r²SCAN gives a neutral As vacancy (site 4 of 6) in Al7PAs6 (R3m) (42-atom cell) a cell spin magnetic moment of 1 Bohr magnetons and a largest single-site spin moment (m_max) of 0.086 Bohr magnetons.

PBEsol+DMFT predicts that a neutral Ni vacancy defect in MnFe2Ni (No. 139) (periodic cell with 36 atoms) has a max. long-lived d moment (PM state) of 2.114 Bohr magnetons and a max. instantaneous d moment of 2.810 Bohr magnetons.

SevenNet-0 (machine-learned potential) gives N at the O position (6-fold site) in Ba2SrRuO6 (No. 87) (1 in every 24 substituted) (remark: not the ground state) an energy of substitution of 3.71 eV.

r²SCAN predicts that Mn at the vanadium position in Ti2VFe (No. 123) (1 in every 8 substituted) has an energy of substitution of -0.57 eV.

WC gives Zr7TaAu2C4As2 (No. 8) (small pair separation) (remark: doubtful: it includes the strain energy of another functional's geometry) an E_int of the pair (< 0 for attraction) of -0.005 eV.

HISS predicts that the ZrRuSb (110) surface (No. 216) (11.1 Å slab) has a calculated band-gap energy of 0.00 eV.

LDA predicts that the Y3CoAl3Sn2 (10-10) surface (No. 189) (12.4 Å slab) has a vacuum work function of 3.66 eV.

r²SCAN+rVV10 gives Zn at the Al position (site 9 of 9) in PtAgCuAl9 (No. 99) (1 in every 36 substituted) an energy of substitution of 0.03 eV.

r²SCAN+D3(BJ)-ATM predicts that a neutral V-on-Nb antisite in Ta6NbVC4 (P3m1) (48-atom cell, from the pure elements) (remark: doubtful: it includes the strain energy of another functional's geometry) has an E_form of 0.32 eV.

optB86b-vdW predicts that Mo at the Si position (site 1 of 3) in moissanite-6H (SiC) (Mo doping level: 4.17%) (remark: doubtful: the moment doesn't fit the electron count, so bands are partly filled on this k-mesh) has a cell spin magnetic moment of 0.986 Bohr magnetons and a largest single-site spin moment (m_max) of 0.725 Bohr magnetons.

r²SCAN gives neutral C at an interstitial site in V6RhCu (No. 200) (32-atom cell, μ_i = μ_i(pure element)) an E_form of 1.10 eV.

r²SCAN predicts that In at the Pd position in Rh7Pd (No. 225) (1 in every 4 substituted) has an a-axis length of 7.660 Å, a ⟨d_NN⟩ (dopant site, 12-fold coordination) of 2.734 Å and a relative variation of the volume per atom of 0.976 %.